{"formula": "AgInCr2O8", "sg": "I-4", "xc": "MACE-MPA-0 (machine-learned potential)", "lowest q = 0 optical phonon frequency ν_opt (minus sign if imaginary) [cm-1]": -60.86}
{"formula": "2H-tungsten diselenide", "sg": "P63/mmc", "case": "at p = 3 GPa", "xc": "GW (G0W0 from LDA)", "remark": "doubtful", "theoretical bandgap energy [eV]": 1.2, "experiment": "WSe2 (P63/mmc) at ambient pressure: band gap 1.2 eV (indirect)"}
{"formula": "ScFeO3", "sg": "R3c", "xc": "r2SCAN+rVV10", "net spin moment [μB/atom]": 1.0}
{"formula": "SnGePb14", "sg": "P-4m2", "xc": "DFT (LDA)", "remark": "doubtful", "N(E) within ~0.4 eV of EF [states/eV per atom]": 0.227}
{"formula": "Ge3C", "sg": "C2/m", "xc": "GFN1-xTB (tight binding)", "B0 [GPa]": 87}
{"formula": "Li2LaGa", "sg": "Fm-3m", "xc": "DFT (r2SCAN)", "mean carrier speed at the Fermi energy [10⁵ m/s]": 3.694}
{"formula": "InAl2P2As", "sg": "I-4m2", "xc": "PET-OMat-S (machine-learned potential)", "elastic stiffness coefficient c44 [GPa]": 49.79}
{"formula": "Mg2SnGeO6", "sg": "R3", "case": "ε = +2% along [11-20], all other strain components zero", "xc": "r2SCAN+rVV10", "electron effective mass m* [m₀]": 0.31}
{"formula": "Zr2P2S", "sg": "P63/mmc", "xc": "PET-MAD-S 1.6 (machine-learned potential)", "remark": "doubtful: it relaxed to a cell whose proportions differ from the given one's by over 8%", "elastic stiffness coefficient c11 [GPa]": 70.15, "elastic stiffness coefficient c12 [GPa]": 134.0, "elastic stiffness coefficient c13 [GPa]": 65.55, "elastic stiffness coefficient c33 [GPa]": 117.2, "elastic stiffness coefficient c44 [GPa]": 6.95}
{"formula": "wurtzite zinc selenide", "xc": "GLLB-SC", "harmonic average of the effective mass of holes over crystal directions [m₀]": 0.288, "experiment": "ZnSe (phase not stated): hole mass 0.6 m_e (300 K, zincblende and wurtzite not distinguished)"}
{"formula": "CoNi2Al3", "sg": "P4/mmm", "case": "+2% equibiaxial strain in (001)", "xc": "DFT (LDA)", "net spin moment [μB/atom]": 0.0}
{"formula": "Mg10Al3Tl", "sg": "Cm", "xc": "DFT-PBE", "cell volume per atom [Å3/atom]": 22}